First-principles data

NiAl (CsCl prototype) with Ni replaced by S at the Σ5 [001](210) STGB, boundary loaded with 2.73 solute atoms per nm² by LAK + Landauer transport (remark: the same calculation in r2SCAN missed its lab check on pure metals' clean boundaries; the solute changed the boundary's structure; may not be converged) → solute-induced increase in specific grain boundary resistance 0.401 fΩ m², area-normalized resistance 1.25 fΩ m², mean electron reflectance 55.9 %, G/A (Landauer) 0.4465 ×10¹⁵ S/m²
hcp Ru (10-12)[1-210] symmetrical tilt grain boundary containing P, sitting substitutionally on Ru positions, solute excess counted as 1.46 solute atoms per nm² by r²SCAN + Landauer transport (remark: this method missed its lab check on pure metals' clean boundaries; may not be converged) → solute-induced increase in specific grain boundary resistance 0.003 fΩ m², area-normalized resistance 0.547 fΩ m², mean electron reflectance 48.8 %, G/A (Landauer) 0.8919 ×10¹⁵ S/m²
C at the Σ9 (221)[1-10] symmetric tilt grain boundary in fcc Ir, interstitial, 1.13 solute atoms per nm² by PBEsol + SOC + Landauer transport (remark: the same calculation in r2SCAN missed its lab check on pure metals' clean boundaries; may not be converged) → solute-induced increase in specific grain boundary resistance 0.031 fΩ m², area-normalized resistance 0.703 fΩ m², mean electron reflectance 56.8 %, G/A (Landauer) 0.8087 ×10¹⁵ S/m²
substitutional Ru on Al sites at the Σ27 (1 -4 1)/(-11 -4 5) asymmetric grain boundary (35.4°) of CsCl-type RuAl, areal antisite concentration of 3.53 nm⁻², lowest-energy geometry obtained by LAK + Landauer transport (remark: the same calculation in r2SCAN missed its lab check on pure metals' clean boundaries; includes any change in the boundary's own structure; without spin, though a magnetic state lies lower) → solute-induced increase in specific grain boundary resistance 0.115 fΩ m²
H-decorated Σ9 (114)[1-10] symmetric tilt grain boundary in bcc Mo, interstitial site, solute coverage 1.19 atoms/nm² by PBEsol + Landauer transport (remark: the same calculation in r2SCAN missed its lab check on pure metals' clean boundaries) → solute-induced increase in specific grain boundary resistance -0.023 fΩ m², area-normalized resistance 0.818 fΩ m², mean electron reflectance 50.9 %, G/A (Landauer) 0.6226 ×10¹⁵ S/m²
nitrogen-containing Σ = 3 (111)[1-10] symmetrical tilt (coherent twin) boundary in face-centred cubic Cu, interstitial site, solute coverage 1.51 atoms/nm² by r²SCAN + Landauer transport (remark: this method missed its lab check on pure metals' clean boundaries; may not be converged) → solute-induced increase in specific grain boundary resistance 0.237 fΩ m², area-normalized resistance 0.262 fΩ m², mean electron reflectance 22.6 %, G/A (Landauer) 0.8626 ×10¹⁵ S/m²
B at the Σ5 [001] symmetric tilt grain boundary with (310) boundary plane in fcc Rh, interstitial site, solute coverage 1.09 atoms/nm² by r²SCAN + Landauer transport (remark: this method missed its lab check on pure metals' clean boundaries; may not be converged) → solute-induced increase in specific grain boundary resistance 0.006 fΩ m², area-normalized resistance 0.531 fΩ m², mean electron reflectance 55.6 %, G/A (Landauer) 1.049 ×10¹⁵ S/m²
asymmetric (2 -3 5)/(-1 0 -1) boundary between MnP-type NiSi grains misoriented by 104° with carbon in interstitial boundary sites, position 2 in the MLIP stability order of 147 sites (most stable = 1), coverage of 0.79 solute atoms per nm² by LAK + Landauer transport (remark: the same calculation in r2SCAN missed its lab check on pure metals' clean boundaries; may depend on the cell's size; may not be converged) → solute-induced increase in specific grain boundary resistance 0.56 fΩ m², area-normalized resistance 2.57 fΩ m², mean electron reflectivity seen from the (2 -3 5) grain 59.0 %, mean electron reflectivity seen from the (-1 0 -1) grain 61.8 %, G/A (Landauer) 0.2355 ×10¹⁵ S/m²
Cl substituting for Al at the Σ5 (310)[001] symmetric tilt grain boundary in L12 Al3Sc, 1.89 solute atoms per nm² by LAK + Landauer transport (remark: the same calculation in r2SCAN missed its lab check on pure metals' clean boundaries; may not be converged) → solute-induced increase in specific grain boundary resistance 0.020 fΩ m², area-normalized resistance 1.83 fΩ m², mean electron reflectance 51.4 %, G/A (Landauer) 0.2803 ×10¹⁵ S/m²